PbSnSeTe [P4/mmm], -1% biaxial strain in the (001) plane
functional: vdW-DF2
energy relative to the unstrained cell: 2.175 meV/atom
mean in-plane stress, positive in tension: -1.002 GPa

PdCs2F6 [Fm-3m, #225], uniaxially strained by -2% along [111]
functional: WC
calculated smallest direct gap: 2.287 eV

ZnCdTe2 [R3m, #160]
functional: Stillinger-Weber (force field)
volume: 31.0 Å³/atom

NiTi2Si [I-4m2, #119], at the lattice parameters of Mn2NiSi
functional: revTPSS
calculated band gap: 0.00 eV